Simulation summary

Within HSE06 on r²SCAN geometries, a Ga atom (bonded to 4 O; 2.23 Å from the defect) at interstitial H (charge -1; as a hydroxyl; nearest metals Ga at 2.2 Å, Ga at 2.5 Å, Zn at 2.6 Å, Zn at 2.6 Å and Zn at 2.9 Å) in amorphous Ga-Zn oxide (Ga:Zn = 1:5) (remark: such values missed their lab check; a learned potential made the glass; it may ionize in a larger cell; metals trap two of the electrons, and in HSE06 such forms are almost never as stable as charge +1) is found to have a ⁷¹Ga quadrupolar coupling constant C_Q of -13.3 MHz. Within HSE06 on r²SCAN geometries, a Ga atom (bonded to 5 O; to 4 O without the defect; 3.39 Å from the defect) at an O vacancy (charge +2; the missing O was bonded to 2 Ga and 1 Zn; nearest metals Zn at 2.2 Å, Ga at 2.9 Å, Ga at 3.4 Å, Ga at 3.4 Å and Zn at 3.4 Å) in amorphous ternary oxide containing gallium and zinc in a mole ratio of 2 to 1 (remark: such values missed their lab check; a learned potential made the glass; includes a lasting rearrangement of the glass) is found to have a ⁷¹Ga quadrupolar coupling constant C_Q of 28.9 MHz. A Ga atom (bonded to 5 O at 1.91 to 1.99 Å) in amorphous Ga2O3 (a-Ga2O3) (melt-quench model no. 8, without defects) was studied in HSE06 on r²SCAN geometries (remark: such values missed their lab check; a learned potential made the glass), where its ⁷¹Ga quadrupolar coupling constant C_Q equals 26.5 MHz. Within HSE06 on r²SCAN geometries, a Ga atom (bonded to 4 O; 3.80 Å from the defect) at interstitial H (charge +1; as a hydroxyl; nearest metals Zn at 2.4 Å, Zn at 2.4 Å, In at 2.5 Å, In at 2.6 Å and Ga at 2.7 Å) in amorphous phase of In-Ga-Zn-O with 2:1:2 cation stoichiometry (remark: such values missed their lab check; a learned potential made the glass) is found to have a ⁷¹Ga quadrupolar coupling constant C_Q of -17.4 MHz. Within HSE06 on r²SCAN geometries, a Ga atom (bonded to 4 O at 1.82 to 1.86 Å) (the highest in coupling of 3 such) in amorphous In-Ga-Zn oxide (In:Ga:Zn = 1:4:1) (defect-free, quenched sample 3) (remark: such values missed their lab check; a learned potential made the glass) is found to have a ⁷¹Ga quadrupolar coupling constant C_Q of 22.0 MHz. Within LAK on r²SCAN geometries, a Ga atom (bonded to 5 O; 3.65 Å from the defect) at an O vacancy holding one H (charge -1; as H on metal; the missing O was bonded to 1 In and 2 Ga; nearest metals Ga at 1.9 Å, In at 2.0 Å, Ga at 2.5 Å, Zn at 2.7 Å and In at 3.1 Å) in amorphous phase of In-Ga-Zn-O with 1:2:1 cation stoichiometry (remark: such values missed their lab check; a learned potential made the glass; metals trap two of the electrons, and in HSE06 such forms are almost never as stable as charge +1; includes a lasting rearrangement of the glass) is found to have a ⁷¹Ga quadrupolar coupling constant C_Q of -9.2 MHz. A Ga atom (bonded to 5 O; 3.49 Å from the defect) at an O vacancy (charge +2; the missing O was bonded to 1 In and 2 Ga; nearest metals Ga at 2.1 Å, Ga at 2.4 Å, Ga at 2.8 Å, In at 3.2 Å and Ga at 3.4 Å) in amorphous ternary oxide containing indium and gallium in a mole ratio of 1 to 2 was studied in r2SCAN (remark: such values missed their lab check; a learned potential made the glass; includes a lasting rearrangement of the glass), where its ⁷¹Ga quadrupolar coupling constant C_Q equals 19.6 MHz and its η (EFG) equals 0.76. A Ga atom (bonded to 5 O at 1.89 to 2.01 Å) in amorphous ternary oxide containing gallium and zinc in a mole ratio of 5 to 1 (melt-quench model no. 6, without defects) was studied in HSE06 on r²SCAN geometries (remark: such values missed their lab check; a learned potential made the glass), where its ⁷¹Ga quadrupolar coupling constant C_Q equals 13.2 MHz. A Ga atom (bonded to 4 O at 1.82 to 1.92 Å) in amorphous ternary oxide containing indium and gallium in a mole ratio of 3 to 1 (melt-quench model no. 5, without defects) was studied in r2SCAN (remark: such values missed their lab check; a learned potential made the glass), where its ⁷¹Ga quadrupolar coupling constant C_Q equals 21.7 MHz and its η (EFG) equals 0.39. A Ga atom (bonded to 4 O; to 5 O without the defect; 2.24 Å from the defect) at an O vacancy (charge +2; the missing O was bonded to 2 Ga and 2 Zn; nearest metals Zn at 2.1 Å, Ga at 2.2 Å, Ga at 2.5 Å, Zn at 2.6 Å and Zn at 3.1 Å) in amorphous ternary oxide containing gallium and zinc in a mole ratio of 1 to 2 was studied in HSE06 on r²SCAN geometries (remark: such values missed their lab check; a learned potential made the glass; includes a lasting rearrangement of the glass), where its ⁷¹Ga quadrupolar coupling constant C_Q equals 22.6 MHz. Within HSE06 on r²SCAN geometries, a Ga atom (bonded to 5 O at 1.84 to 2.06 Å) in amorphous phase of In-Ga-Zn-O with 2:3:1 cation stoichiometry (melt-quench model no. 6, without defects) (remark: such values missed their lab check; a learned potential made the glass) is found to have a ⁷¹Ga quadrupolar coupling constant C_Q of -18.3 MHz. A Ga atom (bonded to 4 O at 1.82 to 1.89 Å) in amorphous phase of In-Ga-Zn-O with 1:3:6 cation stoichiometry (melt-quench model no. 8, without defects) was studied in HSE06 on r²SCAN geometries (remark: such values missed their lab check; a learned potential made the glass), where its ⁷¹Ga quadrupolar coupling constant C_Q equals -9.8 MHz.